First-principles data

[DFT-PBEsol] GeSi3 (Fmm2, #42) (remark: doubtful: the gap is so narrow that the bands may be crossed or inverted): theoretical Eg = 0.03 eV
[DFT-PBE] Ni (Fm-3m): bulk modulus = 196 GPa [experiment: bulk modulus = 180 GPa (fcc)]
[DFT-PBEsol] NaO3Cl (P21/m, #11): Debye temperature from elastic constants = 228.9 K [experiment: NaO3Cl (cubic, P213): Debye temperature = 322.3 K (298 K, from elastic constants, Hill average of room-temperature constants, ultrasonic pulse)]
[DFT (LDA)] zinc-blende InSb (F-43m): bulk modulus = 46 GPa [experiment: bulk modulus = 47 GPa (zincblende)]
[DFT-PBEsol] WMoO6 (Pmm2, #25), under uniaxial strain of +1.5% in the [001] direction: E_strained − E_unstrained = 0.940 meV/atom, stress along the uniaxial loading direction (positive for tension) = 1.849 GPa
[DFT-PBE] VPF (Cmmm, #65) (remark: not the ground state): net magnetization = 0.37 Bohr magnetons per atom
[DFT (r2SCAN)] rutile VO2 (P42/mnm), at 2.5 GPa: D(E) averaged from about 0.2 eV below to about 0.2 eV above EF = 0.852 states/eV per atom
[DFT (r2SCAN)] ZrSi3O8 (C2/m, #12): theoretical lowest direct band-gap energy E_dir = 3.582 eV
[DFT (r2SCAN)] CdZn3Se2Te2 (Pm, #6), +1.2% isotropic strain within the (001) plane: E_strained − E_unstrained = 2.212 meV/atom, direction-averaged in-plane stress σip (positive for tension) = 1.154 GPa
[DFT-PBEsol] MgCd3S4 (R3m, #160), under uniaxial strain of +2.4% in the [0001] direction: atomic volume = 24.4 Å^3/atom
[DFT (r2SCAN)] Cr3Re7 (P3m1, #156): formation energy from the elements = 0.27 eV atom⁻¹
[DFT-PBE] MgPd3 (Cmmm, #65), under uniaxial strain of -3.6% in the [001] direction (remark: doubtful): E_strained − E_unstrained = 5.916 meV/atom